According to optB88-vdW//rev-vdW-DF2, HCOOH* → HCOO* + H* on Ru(0001) already carrying 2.9 × 10¹⁴ PF3/cm² (1.02 nm² surface supercell) (remark: the same calculation in rev-vdW-DF2 missed its lab check on clean surfaces' barriers) has a forward barrier E_a,fwd, referenced to the adsorbed reactant of 0.37 eV, a reverse activation energy relative to the separately adsorbed products of 1.35 eV and a ΔE_TS relative to the clean surface (gas-phase reference for both) of -0.11 eV.
According to optB88-vdW//rev-vdW-DF2, the reaction Ru(acac)2* → Ru(CH3C(O)CHC(CH2)O)(acac)* + H* on Al/Ru-terminated RuAl(110) (acac: acetylacetonate) (remark: the same calculation in rev-vdW-DF2 missed its lab check) has a forward barrier E_a,fwd, referenced to the adsorbed reactant of 0.53 eV.